Computed values

We ran r²SCAN on intermetallic Pd$_{3}$Cd (I4/mmm) and found that its real part of the dielectric constant at a wavelength of 633 nm is -8.0 and its Im(ε) at 633 nm is 20.
When Al<sub>4</sub>AgIrY<sub>2</sub> (Amm2) is calculated with r²SCAN, the real part of the dielectric constant at a wavelength of 633 nm is -2.4 and the Im(ε) at 633 nm is 22.
We ran r²SCAN on scandium iron silicide (ScFe$_{3}$Si$_{2}$) (P6/mmm) and found that its real part of the dielectric constant at a wavelength of 633 nm is -4.6 and its Im(ε) at 633 nm is 22.
When intermetallic CaNi$_{2}$Zn$_{5}$ (Immm) is calculated with r²SCAN, the real part of the dielectric constant at a wavelength of 633 nm is -11 and the Im(ε) at 633 nm is 12.
When intermetallic CrMnPtGa (F-43m) is calculated with r²SCAN, the real part of the dielectric constant at a wavelength of 633 nm is 7.4 and the Im(ε) at 633 nm is 15.
When MgHfZnGa (Pmmm) is calculated with r²SCAN, the real part of the dielectric constant at a wavelength of 633 nm is 5.0 and the Im(ε) at 633 nm is 17.
When intermetallic V$_{2}$Rh$_{3}$Pd (Cmmm) is calculated with r²SCAN, the real part of the dielectric constant at a wavelength of 633 nm is -12 and the Im(ε) at 633 nm is 46.
When intermetallic Ag$_{4}$Zn$_{5}$Al$_{2}$ (P2/m) is calculated with r²SCAN, the real part of the dielectric constant at a wavelength of 633 nm is -21 and the Im(ε) at 633 nm is 27.
We ran r2SCAN+rVV10 on intermetallic Ba$_{2}$PtIn (Cm) and found that its real part of the dielectric constant at a wavelength of 633 nm is -4.7 and its Im(ε) at 633 nm is 8.0.
We ran r²SCAN on calcium manganese phosphide (CaMn$_{6}$P$_{4}$) (P-6m2) and found that its real part of the dielectric constant at a wavelength of 633 nm is 4.5 and its Im(ε) at 633 nm is 17.
When iron nickel zinc carbide (FeNi$_{2}$ZnC) (P4/mmm) is calculated with r²SCAN, the real part of the dielectric constant at a wavelength of 633 nm is -2.1 and the Im(ε) at 633 nm is 16.
We ran r²SCAN on Sr2Cu4SbAs3 (P-4m2) and found that its real part of the dielectric constant at a wavelength of 633 nm is 5.9 and its Im(ε) at 633 nm is 4.1.
We ran r²SCAN on intermetallic Ca$_{6}$AgZn (I4/mmm) and found that its real part of the dielectric constant at a wavelength of 633 nm is -9.3 and its Im(ε) at 633 nm is 4.1.
When intermetallic Sc$_{2}$Co$_{3}$Rh (P6$_{3}$/mmc) is calculated with r²SCAN, the real part of the dielectric constant at a wavelength of 633 nm is 2.8 and the Im(ε) at 633 nm is 24.
We ran r²SCAN on intermetallic ZrBeCd (Cmcm) and found that its real part of the dielectric constant at a wavelength of 633 nm is 3.3 and its Im(ε) at 633 nm is 36.
When Y$_{8}$Ge$_{3}$PSe$_{4}$ (R-3m) is calculated with r²SCAN, the real part of the dielectric constant at a wavelength of 633 nm is 6.3 and the Im(ε) at 633 nm is 10.
When AcCu2GeSi (I4mm) is calculated with r²SCAN, the real part of the dielectric constant at a wavelength of 633 nm is 3.6 and the Im(ε) at 633 nm is 15.
We ran r²SCAN on Ag8Au2Sn (C2/m) and found that its real part of the dielectric constant at a wavelength of 633 nm is -18 and its Im(ε) at 633 nm is 8.3.
We ran r²SCAN on La2Pt8B (Amm2) and found that its real part of the dielectric constant at a wavelength of 633 nm is -3.9 and its Im(ε) at 633 nm is 28.
We ran r2SCAN+rVV10 on La$_{2}$SiP (Cmcm) and found that its real part of the dielectric constant at a wavelength of 633 nm is 7.4 and its Im(ε) at 633 nm is 11.
When ScHfCoRh (F-43m) is calculated with r²SCAN, the real part of the dielectric constant at a wavelength of 633 nm is 4.8 and the Im(ε) at 633 nm is 20.
When intermetallic BaAl$_{5}$ (P6/mmm) is calculated with r²SCAN, the real part of the dielectric constant at a wavelength of 633 nm is -9.1 and the Im(ε) at 633 nm is 28.
When MgAgZn3 (P21/m) is calculated with r²SCAN, the real part of the dielectric constant at a wavelength of 633 nm is -17 and the Im(ε) at 633 nm is 25.
We ran r²SCAN on Cu$_{2}$PdGeSe$_{4}$ (I-42m) and found that its real part of the dielectric constant at a wavelength of 633 nm is 0.35 and its Im(ε) at 633 nm is 6.0.